Computed values

* double perovskite MnMoO6Sr2 (space group P2_1/c, monoclinic): r²SCAN+U electron effective mass m* 3.00 mₑ
* As4Sr (space group P4_12_12, tetragonal): r²SCAN+rVV10 electron effective mass m* 0.73 mₑ
* C12H16Cd5Cl2N28O2 (space group P-1, triclinic): r²SCAN+rVV10 electron effective mass m* 2.70 mₑ
* Ca2LuRuO6 (space group C2/m): r²SCAN electron effective mass m* 0.95 mₑ